First-principles data

MoRb₂O₂S₂ [C2/c] | PBEsol (remark: without LO-TO splitting) | top zone-centre optical mode: 871 cm⁻¹